Calculated properties

When a surface Zr atom (bonded to 6 O, and to F of the adsorbate; 1.1 Å below the adsorbate-free surface's top heavy atom) beside intact adsorbed XeF2 on bare monoclinic-phase ZrO2 (-111) substrate (coverage = 0.75/nm2) is calculated with PBEsol ΔSCF on r2SCAN+rVV10 geometries (remark: its lab check passed, but had no case like this; at best metastable, as a reacted form is lower; less sure for a transition metal in a compound), the ΔEB(Zr 3d5/2) relative to the substrate line is 0.29 eV.

When a Zr atom (in C6H18N3Zr; bonded to 3 N, and to 2 N of the surface) of the adsorbed product of the step N-H* + Zr(NMe2)4 → N-Zr(NMe2)3* + HNMe2 on NH2-terminated α-cristobalite SiO2(101) (4.9 NH2/nm²) (coverage = 0.61/nm2) is calculated with PBEsol ΔSCF on r2SCAN+rVV10 geometries (remark: not checked against measurements; one of several forms of this termination; the surface is metastable, as it has a lower form; the product may have lower forms; less sure for a transition metal in a compound), the Zr 3d5/2 BE shift from Zr bonded to 4 N in gaseous Zr(NMe2)4 is -0.53 eV.